Computed values

| Compound | Symmetry | System | Method | Remark | Result |
|---|---|---|---|---|---|
| tetragonal PtAgCu6 | P4/mmm, tetragonal | Au(Ag), substitution level 1/4 | rev-vdW-DF2 | - | DOS within ~0.4 eV of EF 0.290 states/eV per atom |
| Cu3Au-type PdCu3 | - | Hf(Pd), substitution level 1/8 | r2SCAN+D3(BJ)-ATM | - | DOS within ~0.4 eV of EF 0.361 states/eV per atom |
| rhombohedral Ba2LaRuO6 | R-3, rhombohedral | Rb(Ba), substitution level 1/6 | r2SCAN+D3(BJ) | not the ground state | energy of substitution 3.9 eV |
| FeB-type zirconium monogermanide (001) surface | - | 5.4 Å slab | DFT (LDA) | - | DOS within ~0.2 eV of EF 0.560 states/eV per atom |
| orthorhombic Al8P6AsSb | Amm2, orthorhombic | neutral V(Al) (next to 1 As and 3 P), 32-site supercell, all Δμ = 0 relative to the elemental phases | DFT (LDA) | doubtful: it includes the strain energy of another functional's geometry | defect formation enthalpy ΔHf 4.6 eV |
| tetragonal Nb2CrRu (110) surface | P4/mmm, tetragonal | 4.4 Å slab | DFT-r2SCAN | - | specific surface energy 2.4 J/m2 |
| tetragonal Ti2Ge (001) surface | P4/nmm, tetragonal | 14.2 Å slab | DFT-HSE06 | - | DOS within ~0.2 eV of EF 0.492 states/eV per atom |
| rhombohedral Cd3Hg2Se5 (11-20) surface | R3m, rhombohedral | 8.6 Å slab | Stillinger-Weber (force field) | - | specific surface energy 0.7 J/m2 |
| L12 FePd3 | Pm-3m, cubic | Ru(Fe), substitution level 1/8 | BEEF-vdW | doubtful: it includes the strain energy of another functional's geometry | energy of substitution 1.1 eV |
| YbZnPb | - | (10-10)-cut slab, around 8 angstroms thick, outermost zinc swapped out for lithium | HSE12 | - | electron work function 3.8 eV |
| trigonal potassium hexafluoropalladate(IV) | P-3m1, trigonal | neutral V(F), supercell of 27 atoms | r2SCAN+rVV10 | - | calculated largest gap near EF 1.736 eV; calculated HOMO-LUMO energy gap ΔEHL 1.736 eV |
| YZnPS | - | free-standing 2D crystal | HISS | - | ionization potential (IP) 7.1 eV |
| monoclinic Pb2SeTe | C2/m, monoclinic | - | r2SCAN+rVV10 | doubtful: it includes the strain energy of another functional's geometry | E_form -0.6 eV/atom |
| tetragonal Zr2PtGe2 (100) surface | P4/mbm, tetragonal | 6.5 Å slab | BEEF-vdW | - | ionization potential (IP) 3.9 eV |
| monoclinic Y4Ir4Ga | C2/m, monoclinic | neutral V(Y) (7-fold site), 27-site supercell, all Δμ = 0 relative to the elemental phases | DFT-PBEsol | - | defect formation enthalpy ΔHf 4.1 eV |
| YAgSe2 | P-421m | (100) surface, 13.2 Å film | TASK | - | ionization potential (IP) 6.1 eV |
| monoclinic TaTe2Br2 (010) surface | C2/m, monoclinic | 12.5 Å slab | HISS | - | DOS within ~0.2 eV of EF 0.257 states/eV per atom |
| orthorhombic Mg2YPd | Cmcm, orthorhombic | Pt(Pd), substitution level 1/6 | DFT-PBEsol | - | energy of substitution -0.7 eV |
| rhombohedral LaIrAl2 | R3m, rhombohedral | Ni(Al) (site 2 of 2), substitution level 1/16 | DFT-PBEsol | - | DOS within ~0.4 eV of EF 0.637 states/eV per atom |
| monoclinic Cu2B2S2TeSe | C2, monoclinic | - | DFT-PBEsol | - | calculated energy gap 1.2 eV |
| tetragonal VNi | P4/nmm, tetragonal | Au(Ni), substitution level 1/16 | rMS-RPBEl | - | DOS within ~0.4 eV of EF 0.916 states/eV per atom |
| orthorhombic In3TaO4 | Imm2, orthorhombic | - | vdW-DF-C09 | doubtful: it relaxed to a cell whose proportions differ from the given one's by over 8% | volume 19 Å³/atom |
| BaSi2 | R-3m | Ga substituting for Si (site 2 of 2), 1 in 16 | DFT-PBEsol | - | DOS within ~0.4 eV of EF 0.406 states/eV per atom |
| rhombohedral lithium metaantimonate (11-20) surface | R-3c, rhombohedral | 7.8 Å slab | DFT-HSE06 | - | average nearest-neighbor distance ⟨dNN⟩ 1.897 Å; separation of the film's two opposite outermost atomic planes 7.296 Å; minimum atomic pair distance r_min 1.818 Å |
| celestine (strontium sulphate) | Pnma, orthorhombic | (001) slab, 3.4 Å slab | DFT-HSE06 | - | EA 1.9 eV |
| TaNb3Se3S3 | Pm | - | DFT-r2SCAN | - | volume 19 Å³/atom |
| monoclinic In3AsSb2 | Cm, monoclinic | Te(Sb) (next to 5 In and 1 Sb), substitution level 1/8 | DFT-PBEsol | doubtful | energy of substitution -0.4 eV |
| tetragonal Sr2Zn4GaSn3 | P-4m2, tetragonal | neutral V(Zn) (site 3 of 3), 30-site supercell, all Δμ = 0 relative to the elemental phases | DFT-PBEsol | - | defect formation enthalpy ΔHf 0.5 eV |
| rhombohedral Ga2B5N6P | R3m, rhombohedral | - | r2SCAN+SOC | - | DOS within ~0.4 eV of EF 0.032 states/eV per atom |
| trigonal Fe2Co | P-3m1, trigonal | - | MEAM (force field) | - | volume 12 Å³/atom |
| monoclinic NbPt7 | C2/m, monoclinic | neutral V(Pt) (next to 1 Nb and 11 Pt), Pt-rich case, periodic cell with 32 atoms | DFT-PBEsol | - | defect formation enthalpy ΔHf 1.8 eV |
| tetragonal Ni5GeAs | P4/mmm, tetragonal | neutral As(i), supercell of 28 atoms | HSEsol | - | DOS within ~0.4 eV of EF 0.423 states/eV per atom |